[PBEsol] Ca2Ag3Ga3 intermetallic in Pm (remark: doubtful: it includes the strain energy of another functional's geometry): formation energy per atom = -0.30 eV per atom
[PBE] Ni2Cu2Al intermetallic in I4/mmm: formation energy per atom = -0.27 eV per atom